Simulation summary

1. Al2NbNi(100) surface (space group I-4m2), 7.6 Å film: MACE-MPA-0 (machine-learned potential) surface energy per unit area 1.67 J m⁻²
2. Ca2Be4As3P (space group P1), Si substituting for As (site 2 of 3), 1 in 15: PBE+D3 (remark: doubtful: it includes the strain energy of another functional's geometry) substitutional energy 1.81 eV
3. BaSr3In4O10 (space group P1): SevenNet-0 (machine-learned potential) transverse acoustic velocity vT in polycrystalline form 2.685 km/s, θD from the mean sound velocity 351.0 K
4. nickel cobalt sulfide (space group I4_1/amd), Mg_Co center, 1 in 8: DFT (PBE) substitutional energy 0.04 eV
5. Bi2SeSI2 (space group Pmc21): GLLB-SC harmonic mean of the directional hole effective masses 1.619 mₑ
6. GeSe2Sn (space group Pmc2_1): rVV10 atomic volume 27.0 Å³/atom
7. Al3O6Sc (space group Cm), neutral V_O center (next to 3 Al), 30-atom cell: DFT (PBE) average outward displacement of the defect's nearest neighbors -0.099 angstrom, largest displacement magnitude among host-lattice atoms 0.178 angstrom
8. SSe3W2 (space group C2/m): optB88-vdW atomic volume 20.8 Å³/atom
9. O6Pb2SSe, two-dimensional (2D) nanosheet: HSEsol (remark: doubtful: it includes the strain energy of another functional's geometry) enthalpy of mixing from the two-dimensional end members PbSeO3 and PbSO3 of the same structure type 1.828 meV/atom
10. LuMg(11-20) surface (space group P-6m2), 8.2 Å film: DFT (PBEsol) work function Φ 3.28 eV
11. Nb4AsP3 (space group Pmm2), under -2% of biaxial strain in the (001) plane ({001} on the underlying tetragonal axes): DFT (PBEsol) a 3.271 angstrom, lattice constant b 3.290 angstrom, unit cell dimension c 11.61 angstrom
12. KLiTe (space group P4/nmm), Ni substituting for Li, under +1.5% of biaxial strain in the (001) plane, 1 in 8: HSE06 hybrid DFT calculated gap between the highest occupied and lowest unoccupied levels 2.459 eV, cell spin magnetic moment 1 μB, maximum spin magnetic moment on a single atom 0.933 μB
13. 3C-silicon carbide, Sb_Si center, 1 in 16: DFT (PBE) (remark: doubtful: it includes the strain energy of another functional's geometry) substitutional energy 4.18 eV
14. La3LuO6(11-20) surface (space group P3m1), 3.9 Å film: DFT (PBE) valence band maximum below the vacuum level 4.23 eV
15. CsO2Rb(100) surface (space group Imm2), 8.4 Å film: DFT (PBE) electron affinity χ 0.99 eV
16. Sc9AlIn2N12 (space group C2/m): DFT (PBEsol) harmonic mean of the directional hole effective masses 0.423 mₑ, enthalpy of mixing ΔH_mix from the R-3m end members Sc3InN4 and Sc3AlN4 11.14 meV/atom